1. Cu (space group Fm-3m), (111) surface: RPBE (remark: relaxed again to a volume 9% larger than its try's) H adsorption energy (RPBE) -0.09 eV, ΔE_OOH* (RPBE) 3.693 eV, relative adsorption energy Ead(H) − Ead(OOH) at the RPBE level -3.79 eV
2. Ba₃O₉Ru₂Zr (101̄1) surface (space group P6₃/mmc, #194): RPBE H adsorption energy (RPBE) -0.84 eV, ΔE_CH₃* (RPBE) -0.40 eV, relative adsorption energy Ead(H) − Ead(CH₃) at the RPBE level -0.43 eV
3. InTi (101) surface (space group P4/mmm, #123): RPBE H adsorption energy (RPBE) -0.60 eV, ΔE_OH* (RPBE) -1.22 eV, relative adsorption energy Ead(H) − Ead(OH) at the RPBE level 0.62 eV
4. beta-AsPd₂ (112̄1) surface: RPBE H adsorption energy (RPBE) -0.18 eV, ΔE_OH* (RPBE) 0.44 eV, relative adsorption energy Ead(H) − Ead(OH) at the RPBE level -0.63 eV
5. Ga₃Nb₅ (space group I4/mcm, #140): RPBE H adsorption energy (RPBE) -1.03 eV
6. NiSrY (010) surface (space group Cmcm, #63): RPBE H adsorption energy (RPBE) -0.58 eV, ΔE_CH₃* (RPBE) 0.48 eV, relative adsorption energy Ead(H) − Ead(CH₃) at the RPBE level -1.06 eV
7. Ba3O (space group R-3), (10-11) surface: RPBE H adsorption energy (RPBE) -0.55 eV
8. Ir2ZrSi (space group Pnma), (110) surface, slab: large: RPBE H adsorption energy (RPBE) -0.72 eV, ΔE_OH* (RPBE) -0.822 eV, relative adsorption energy Ead(H) − Ead(OH) at the RPBE level 0.11 eV
9. KRuO4 (space group I41/a), (001) surface: RPBE (remark: relaxed again to a c axis 11% longer than its try's) H adsorption energy (RPBE) -0.50 eV, ΔE_CH₃* (RPBE) 0.74 eV, relative adsorption energy Ead(H) − Ead(CH₃) at the RPBE level -1.24 eV
10. O₃TiV (112̄0) surface (space group R3̄, #148), slab: large: RPBE H adsorption energy (RPBE) -0.39 eV, N adsorption energy (RPBE) -0.74 eV, RPBE adsorption energy difference E_ads(H) − E_ads(N) 0.35 eV
11. Al₂GeTe (110) surface (space group I4̄2d, #122): RPBE H adsorption energy (RPBE) 0.10 eV
12. Co₄Fe₃Ge (112) surface (space group P4/mmm, #123): RPBE H adsorption energy (RPBE) -0.55 eV, ΔE_CH₃* (RPBE) 0.63 eV, relative adsorption energy Ead(H) − Ead(CH₃) at the RPBE level -1.18 eV